PET-OMat-S (machine-learned potential) predicts that In3Au4Sb in Cm (remark: doubtful: the cell and its end members may not have kept one structure) has an AuSb–AuIn mixing energy (P21/m endmembers as reference) of 7.047 meV/atom.